Simulation summary

compound  theory  remark  electron barrier [eV]  hole barrier [eV]
Ni(100)/SnF<sub>4</sub>(001) stack  r2SCAN+rVV10 with HSE06 band edges  this method failed a lab check: a barrier's change between two metals on one substrate  0.0359  5.51
P-31m Ta2N(10-10) on P63mc GaN(10-10)  r2SCAN+rVV10 with HSE06 band edges  this method failed a lab check: a barrier's change between two metals on one substrate  0.255  2.94
P63/mmc Ta2GaC(0001) on R-3c GaF3(0001), fit 2  r2SCAN+rVV10 with HSE06 band edges  this method failed a lab check: a barrier's change between two metals on one substrate  1.39  6.37
TaSe<sub>2</sub>/PtTe<sub>2</sub> monolayer  r2SCAN+rVV10 with HSE06 band edges  this method failed a lab check: a barrier's change between two contacts, against spectra  1.01  -0.358
Pm-3m ScPt(110) on Fm-3m HgF2(110)  r2SCAN+rVV10 with HSE06 band edges  this method failed a lab check: a barrier's change between two metals on one substrate  -0.195  2.68
TaN(10-10) [P-62m]/WSe<sub>2</sub>(0001) stack  r2SCAN+rVV10 with HSE06 band edges  this method failed a lab check: a barrier's change between two metals on one substrate  0.391  1.02
cubic TaN(100)/Xe(100) stack  r2SCAN+rVV10 with HSE06 band edges  this method failed a lab check: a barrier's change between two metals on one substrate  1.42  5.55
TaN(10-10) [P-62m]/hexagonal Si<sub>3</sub>N<sub>4</sub>(10-10) stack  r2SCAN+rVV10 with HSE06 band edges  this method failed a lab check: a barrier's change between two metals on one substrate  2.77  3.02
ScPt<sub>3</sub>(100)/RbH(100) stack  r2SCAN+rVV10 with HSE06 band edges  this method failed a lab check: a barrier's change between two metals on one substrate  1.59  2.32
Pd(100)/ZrSe<sub>2</sub> monolayer  r2SCAN+rVV10 with HSE06 band edges  this method failed a lab check: a barrier's change between two contacts, against spectra  0.420  0.623
Ti<sub>5</sub>Si<sub>4</sub>(100)/TiO<sub>2</sub>(110) [P4<sub>2</sub>/mnm] stack  r2SCAN+rVV10 with HSE06 band edges  this method failed a lab check: a barrier's change between two metals on one substrate  0.393  2.98
TaB<sub>2</sub>(10-11)/CdCl<sub>2</sub>(0001) stack  r2SCAN+rVV10 with HSE06 band edges  this method failed a lab check: a barrier's change between two metals on one substrate  0.258  4.60
P4/mbm V3B2(110) on Ia-3 Lu2O3(110)  r2SCAN+rVV10 with HSE06 band edges  this method failed a lab check: a barrier's change between two metals on one substrate  1.33  4.39
Ti2AlN on InP(001)  r2SCAN with HSE06 band edges  this method failed a lab check: a barrier's change between two contacts on one III–V crystal; this method failed a lab check: a barrier's change between two nitrides or other such compounds on Si or Ge  0.342  0.994
Nb(100)/SrO(100) stack  r2SCAN+rVV10 with HSE06 band edges  this method failed a lab check: a barrier's change between two metals on one substrate  0.568  4.21
PdSi(011)/Dy<sub>2</sub>O<sub>3</sub>(110) stack  r2SCAN+rVV10 with HSE06 band edges  this method failed a lab check: a barrier's change between two metals on one substrate; 4f levels left out  1.66  3.83